Calculated properties

* gaseous V(OMe)4, name: tetramethoxovanadium: G0W0@ωB97X-D3(BJ)//ωB97X-D3(BJ) (remark: not checked against measurements) electron binding energy of occupied level 7, numbered downward from the highest with degenerate levels taken together 14.7 eV, electron binding energy of occupied level 8, numbered downward from the highest with degenerate levels taken together 14.9 eV, electron binding energy of occupied level 9, numbered downward from the highest with degenerate levels taken together 15.1 eV, electron binding energy of occupied level 10, numbered downward from the highest with degenerate levels taken together 15.4 eV, electron binding energy of occupied level 11, numbered downward from the highest with degenerate levels taken together 15.4 eV, electron binding energy of occupied level 12, numbered downward from the highest with degenerate levels taken together 15.5 eV
* gaseous CF3CHFCHF2, name: 1,1,1,2,3,3-hexafluoropropane: G0W0@ωB97X-D3(BJ)//ωB97X-D3(BJ) electron binding energy of occupied level 7, numbered downward from the highest with degenerate levels taken together 17.5 eV, electron binding energy of occupied level 8, numbered downward from the highest with degenerate levels taken together 18.3 eV, electron binding energy of occupied level 9, numbered downward from the highest with degenerate levels taken together 19.4 eV
* gaseous Sn(O2CH), name: (formato)tin: G0W0@ωB97X-D3(BJ)//ωB97X-D3(BJ) (remark: not checked against measurements) electron binding energy of occupied level 7, numbered downward from the highest with degenerate levels taken together 15.6 eV, electron binding energy of occupied level 8, numbered downward from the highest with degenerate levels taken together 16.4 eV, electron binding energy of occupied level 9, numbered downward from the highest with degenerate levels taken together 17.2 eV, electron binding energy of occupied level 10, numbered downward from the highest with degenerate levels taken together 20.7 eV, electron binding energy of occupied level 11, numbered downward from the highest with degenerate levels taken together 30.7 eV, electron binding energy of occupied level 12, numbered downward from the highest with degenerate levels taken together 33.9 eV
* gaseous CoI3, name: cobalt triiodide: G0W0@ωB97X-D3(BJ)//ωB97X-D3(BJ) (remark: not checked against measurements) electron binding energy of occupied level 7, numbered downward from the highest with degenerate levels taken together 10.5 eV, electron binding energy of occupied level 8, numbered downward from the highest with degenerate levels taken together 10.7 eV, electron binding energy of occupied level 9, numbered downward from the highest with degenerate levels taken together 11.2 eV, electron binding energy of occupied level 10, numbered downward from the highest with degenerate levels taken together 11.3 eV, electron binding energy of occupied level 11, numbered downward from the highest with degenerate levels taken together 11.4 eV, electron binding energy of occupied level 12, numbered downward from the highest with degenerate levels taken together 12.3 eV
* gaseous Ta(NtBu)Cl, name: (tert-butylimido)chlorotantalum: G0W0@ωB97X-D3(BJ)//ωB97X-D3(BJ) (remark: not checked against measurements; spin-contaminated) electron binding energy of occupied level 7, numbered downward from the highest with degenerate levels taken together 13.2 eV, electron binding energy of occupied level 8, numbered downward from the highest with degenerate levels taken together 13.3 eV, electron binding energy of occupied level 9, numbered downward from the highest with degenerate levels taken together 14.0 eV, electron binding energy of occupied level 10, numbered downward from the highest with degenerate levels taken together 15.3 eV, electron binding energy of occupied level 11, numbered downward from the highest with degenerate levels taken together 15.6 eV, electron binding energy of occupied level 12, numbered downward from the highest with degenerate levels taken together 17.8 eV
* gaseous AlCl2(PH3), name: dichloro(phosphine)aluminium: G0W0@ωB97X-D3(BJ)//ωB97X-D3(BJ) (remark: not checked against measurements) electron binding energy of occupied level 7, numbered downward from the highest with degenerate levels taken together 14.6 eV, electron binding energy of occupied level 8, numbered downward from the highest with degenerate levels taken together 15.0 eV, electron binding energy of occupied level 9, numbered downward from the highest with degenerate levels taken together 15.6 eV, electron binding energy of occupied level 10, numbered downward from the highest with degenerate levels taken together 22.7 eV, electron binding energy of occupied level 11, numbered downward from the highest with degenerate levels taken together 24.3 eV
* gaseous HfCp2H2, name: bis(cyclopentadienyl)dihydridohafnium: G0W0@ωB97X-D3(BJ)//ωB97X-D3(BJ) (remark: not checked against measurements) electron binding energy of occupied level 7, numbered downward from the highest with degenerate levels taken together 13.1 eV, electron binding energy of occupied level 8, numbered downward from the highest with degenerate levels taken together 13.3 eV, electron binding energy of occupied level 9, numbered downward from the highest with degenerate levels taken together 14.0 eV, electron binding energy of occupied level 10, numbered downward from the highest with degenerate levels taken together 14.2 eV, electron binding energy of occupied level 11, numbered downward from the highest with degenerate levels taken together 17.7 eV, electron binding energy of occupied level 12, numbered downward from the highest with degenerate levels taken together 18.2 eV
* gaseous TiCl4(AsH3), name: (arsine)tetrachlorotitanium: G0W0@ωB97X-D3(BJ)//ωB97X-D3(BJ) (remark: not checked against measurements) electron binding energy of occupied level 7, numbered downward from the highest with degenerate levels taken together 13.9 eV, electron binding energy of occupied level 8, numbered downward from the highest with degenerate levels taken together 14.4 eV, electron binding energy of occupied level 9, numbered downward from the highest with degenerate levels taken together 21.9 eV, electron binding energy of occupied level 10, numbered downward from the highest with degenerate levels taken together 24.6 eV, electron binding energy of occupied level 11, numbered downward from the highest with degenerate levels taken together 25.1 eV
* gaseous Si(NH2)3, name: triamidosilicon: G0W0@ωB97X-D3(BJ)//ωB97X-D3(BJ) (remark: not checked against measurements) electron binding energy of occupied level 7, numbered downward from the highest with degenerate levels taken together 16.4 eV, electron binding energy of occupied level 8, numbered downward from the highest with degenerate levels taken together 16.7 eV, electron binding energy of occupied level 9, numbered downward from the highest with degenerate levels taken together 17.5 eV, electron binding energy of occupied level 10, numbered downward from the highest with degenerate levels taken together 26.3 eV, electron binding energy of occupied level 11, numbered downward from the highest with degenerate levels taken together 27.0 eV
* gaseous WSF3, name: trifluorosulfidotungsten: G0W0@ωB97X-D3(BJ)//ωB97X-D3(BJ) (remark: not checked against measurements) electron binding energy of occupied level 7, numbered downward from the highest with degenerate levels taken together 15.9 eV, electron binding energy of occupied level 8, numbered downward from the highest with degenerate levels taken together 16.4 eV, electron binding energy of occupied level 9, numbered downward from the highest with degenerate levels taken together 17.0 eV, electron binding energy of occupied level 10, numbered downward from the highest with degenerate levels taken together 17.0 eV, electron binding energy of occupied level 11, numbered downward from the highest with degenerate levels taken together 17.8 eV, electron binding energy of occupied level 12, numbered downward from the highest with degenerate levels taken together 21.5 eV
* gaseous MoHF5, name: pentafluorohydridomolybdenum: G0W0@ωB97X-D3(BJ)//ωB97X-D3(BJ) (remark: not checked against measurements) electron binding energy of occupied level 7, numbered downward from the highest with degenerate levels taken together 17.9 eV, electron binding energy of occupied level 8, numbered downward from the highest with degenerate levels taken together 18.2 eV, electron binding energy of occupied level 9, numbered downward from the highest with degenerate levels taken together 18.7 eV, electron binding energy of occupied level 10, numbered downward from the highest with degenerate levels taken together 36.9 eV, electron binding energy of occupied level 11, numbered downward from the highest with degenerate levels taken together 37.6 eV
* gaseous Ta(NH2), name: amidotantalum: G0W0@ωB97X-D3(BJ)//ωB97X-D3(BJ) (remark: not checked against measurements) electron binding energy of occupied level 7, numbered downward from the highest with degenerate levels taken together 16.6 eV, electron binding energy of occupied level 8, numbered downward from the highest with degenerate levels taken together 26.1 eV
* gaseous ZrF2Cl2, name: dichlorodifluorozirconium: G0W0@ωB97X-D3(BJ)//ωB97X-D3(BJ) (remark: not checked against measurements) electron binding energy of occupied level 7, numbered downward from the highest with degenerate levels taken together 15.9 eV, electron binding energy of occupied level 8, numbered downward from the highest with degenerate levels taken together 16.4 eV, electron binding energy of occupied level 9, numbered downward from the highest with degenerate levels taken together 25.0 eV, electron binding energy of occupied level 10, numbered downward from the highest with degenerate levels taken together 35.8 eV, electron binding energy of occupied level 11, numbered downward from the highest with degenerate levels taken together 39.5 eV
* gaseous In(C5Me5)Me, name: methyl(pentamethylcyclopentadienyl)indium: G0W0@ωB97X-D3(BJ)//ωB97X-D3(BJ) (remark: not checked against measurements) electron binding energy of occupied level 7, numbered downward from the highest with degenerate levels taken together 12.3 eV, electron binding energy of occupied level 8, numbered downward from the highest with degenerate levels taken together 12.5 eV, electron binding energy of occupied level 9, numbered downward from the highest with degenerate levels taken together 13.3 eV, electron binding energy of occupied level 10, numbered downward from the highest with degenerate levels taken together 13.7 eV, electron binding energy of occupied level 11, numbered downward from the highest with degenerate levels taken together 13.9 eV, electron binding energy of occupied level 12, numbered downward from the highest with degenerate levels taken together 14.4 eV
* gaseous ReS3, name: rhenium trisulfide: G0W0@ωB97X-D3(BJ)//ωB97X-D3(BJ) (remark: not checked against measurements) electron binding energy of occupied level 7, numbered downward from the highest with degenerate levels taken together 12.1 eV, electron binding energy of occupied level 8, numbered downward from the highest with degenerate levels taken together 12.8 eV, electron binding energy of occupied level 9, numbered downward from the highest with degenerate levels taken together 13.0 eV, electron binding energy of occupied level 10, numbered downward from the highest with degenerate levels taken together 21.2 eV, electron binding energy of occupied level 11, numbered downward from the highest with degenerate levels taken together 21.9 eV
* gaseous OF, name: oxygen monofluoride: G0W0@ωB97X-D3(BJ)//ωB97X-D3(BJ) (remark: not checked against measurements) electron binding energy of occupied level 7, numbered downward from the highest with degenerate levels taken together 20.1 eV, electron binding energy of occupied level 8, numbered downward from the highest with degenerate levels taken together 29.5 eV, electron binding energy of occupied level 9, numbered downward from the highest with degenerate levels taken together 31.2 eV, electron binding energy of occupied level 11, numbered downward from the highest with degenerate levels taken together 41.3 eV